compound, space group, system, theory, defect formation enthalpy ΔHf [eV]
Ge₄S₇Se, R3m, "Va_S⁰ defect (site 2 of 3), vs. pure elements, 24 atoms/cell", DFT (PBEsol), 0.92